crystal; system; method; remark; result
the reaction Rh(MeCp)(chd)* → Rh(chd)* + (MeCp)* on Rh(211) precovered with 11.2 H per nm²; 1.78 nm² cell, chd: 1,3-cyclohexadiene; harmonic transition-state theory on r2SCAN+rVV10//rev-vdW-DF2; "the same calculation in rev-vdW-DF2 missed its lab check on clean surfaces' barriers; an adsorbate's ring lies on the surface, and has nearly left its metal; the slab's lower magnetic state isn't used; may be too fast, as any rise to the separated fragments isn't counted"; "lg(k_fwd/s⁻¹) at 200 °C 9.8; lg(k_fwd/s⁻¹) at 300 °C 10.4; lg(k_fwd/s⁻¹) at 400 °C 10.8"
Al(111) with adsorbed N2O and no other surface species or termination layer; coverage 0.91 per nm², reacted: split into N2 (unbound) and O (on Al), 1 N-O bond opened; rev-vdW-DF2; "the same calculation in r2SCAN+rVV10 missed its lab check; other products may be lower"; reactive adsorption energy from the gas (negative if exothermic) -4.92 eV
α-cristobalite SiO2(101) with 4.9 single silanols per nm²; "reaction O-Sn(NMe2)3* + H2S → O-Sn(NMe2)2(SH)* + HNMe2 (co-reactant's ligand exchange; following O-H* + Sn(NMe2)4 → O-Sn(NMe2)3* + HNMe2; the grafted Sn is bonded to one O of the surface), 1.63 nm² cell"; HSE06-D3(BJ)//r2SCAN+rVV10 with a CCSD(T) cluster correction; r2SCAN+rVV10 missed its lab check on barriers; "activation energy, greatest rise from a minimum to a saddle point 0.28 eV; E(TS) − E(separated reactants) -0.28 eV; reverse activation barrier Ea,r with respect to the adsorbed products 0.34 eV; largest energy rise from any state to any later state along the reaction coordinate, including product desorption 0.28 eV"
heavily sulfur-doped AlSb (F-43m, 1.1×10²¹ dopant atoms/cm³ on 6.25% of the antimony sites); periodic doping, neutral charge state, lattice vectors held at pristine r2SCAN+rVV10 values, SOC off; TASK on r2SCAN geometries; "not checked against measurements; dopant states pin the Fermi level, so the carrier count is an estimate"; "energy of the L-point electron valley measured from the conduction-band edge, without doping 0.373 eV; doping shift ΔEL − ΔEc of the CB valley at L relative to the band edge -0.080 eV; position of the Γ conduction-band minimum relative to Ec before doping 0.956 eV"